[r2SCAN with spin-orbit coupling] monoclinic LiCu3S2 (#4): r²SCAN spin-splitting energy ΔE at the VBM = 42 meV, r²SCAN spin-splitting energy ΔE at the CBM = 0.000 meV, r²SCAN conduction-band-edge Rashba constant = 0.04 eV Å, valley splitting energy at the top of the valence band with the r2SCAN meta-GGA = 0.000 meV
[r2SCAN with spin-orbit coupling] tetragonal KMgP (#129): r²SCAN spin-splitting energy ΔE at the VBM = 0.000 meV, Rashba parameter at the VBM (r2SCAN) = 0.00 eV Å, r²SCAN spin-splitting energy ΔE at the CBM = 0.000 meV, r²SCAN conduction-band-edge Rashba constant = 0.00 eV Å, valley splitting energy at the top of the valence band with the r2SCAN meta-GGA = 0.000 meV
[r2SCAN with spin-orbit coupling] tetragonal RbMnO4 (#88): r²SCAN spin-splitting energy ΔE at the VBM = 0.000 meV, Rashba parameter at the VBM (r2SCAN) = 0.00 eV Å, r²SCAN spin-splitting energy ΔE at the CBM = 0.000 meV, r²SCAN conduction-band-edge Rashba constant = 0.00 eV Å, valley splitting energy at the top of the valence band with the r2SCAN meta-GGA = 0.000 meV
[r2SCAN with spin-orbit coupling] cubic Tl2AgAlF6 (#225): r²SCAN spin-splitting energy ΔE at the VBM = 0.000 meV, Rashba parameter at the VBM (r2SCAN) = 0.00 eV Å, r²SCAN spin-splitting energy ΔE at the CBM = 0.000 meV, r²SCAN conduction-band-edge Rashba constant = 0.00 eV Å, valley splitting energy at the top of the valence band with the r2SCAN meta-GGA = 0.000 meV